CaCrRh2 in P4/mmm by DFT-r2SCAN => DOS within ~0.2 eV of EF 0.680 states/eV per atom, average electron speed at the Fermi level 4.017 10⁵ m/s, spin polarization near the Fermi level 34.79 %, maximum local spin moment 2.763 μ_B
Ti2VPtN in P4/mmm, ε_biax = -1.5% in the (110) plane by DFT-PBEsol => DOS within ~0.2 eV of EF 0.662 states/eV per atom, energy difference ΔE with respect to the unstrained lattice 8.500 meV atom⁻¹, average in-plane stress (tensile positive) -6.973 GPa
Ga2TeS in P4/mmm by SCAN => DOS within ~0.2 eV of EF 0.319 states/eV per atom, average electron speed at the Fermi level 9.267 10⁵ m/s
YGaSn in P6/mmm, on the lattice of PuGaSn by AM05 => DOS within ~0.2 eV of EF 0.491 states/eV per atom